1. cubic Cs2PoI6 in Fm-3m, +3% (110) biaxial strain: r2SCAN ⟨ε∞⟩ 4.223, directionally averaged long-wavelength refractive index 2.055
2. Ba2BiI in R-3m: PBEsol (remark: doubtful) ⟨ε∞⟩ 7.954, directionally averaged long-wavelength refractive index 2.820
3. cubic Cs3SO4F in P-43m: PBEsol ⟨ε∞⟩ 2.471, directionally averaged long-wavelength refractive index 1.572, linear birefringence (e-ray index minus o-ray index) 0.000
4. orthorhombic ordered Cd0.75Mg0.25S0.5Te0.5 in Pmm2: PBEsol (remark: doubtful) ⟨ε∞⟩ 7.246, directionally averaged long-wavelength refractive index 2.692
5. tetragonal xenon dichloride in I4/mmm: SG4 ⟨ε∞⟩ 2.077, directionally averaged long-wavelength refractive index 1.441, linear birefringence (e-ray index minus o-ray index) 0.249
6. tetragonal Fr2NiH4 in I4/mmm: PBEsol (remark: doubtful) ⟨ε∞⟩ 3.492, directionally averaged long-wavelength refractive index 1.869
7. trigonal TlAlW2O8 in P-3m1: EV93 ⟨ε∞⟩ 2.995, absorption edge at α = 10 μm⁻¹ 5.099 eV, reflectivity R(λ = 589 nm) 10.46 %, refractive index n (λ = 589 nm) 1.956, 589 nm extinction coefficient 0.000, refractive index n (λ = 193 nm) 1.946
8. Rb2AgCoCl6 in P-3m1: PBEsol (remark: doubtful) ⟨ε∞⟩ 3.489, directionally averaged long-wavelength refractive index 1.868
9. GaSeS in P1: PBEsol (remark: doubtful) ⟨ε∞⟩ 8.804, directionally averaged long-wavelength refractive index 2.967
10. trigonal MgHgCdS3 in P3m1, with the lattice vectors of MgHgZnS3: PBEsol (remark: doubtful) ⟨ε∞⟩ 6.689, directionally averaged long-wavelength refractive index 2.586
11. monoclinic As2InSe4Cl in C2/m: PBEsol (remark: doubtful) ⟨ε∞⟩ 14.72, directionally averaged long-wavelength refractive index 3.836
12. trigonal Pb2CdBeTe4 in P3m1: PBEsol (remark: doubtful) ⟨ε∞⟩ 11.02, directionally averaged long-wavelength refractive index 3.320